Ga2TaAsO8 in Cmmm was studied in LC-ωPBE, where its calculated band-gap energy equals 8.52 eV. Within M08-HX, monoclinic Ni1 O6 Zn5 in C2/m, No. 12 is found to have a calculated band-gap energy of 6.79 eV.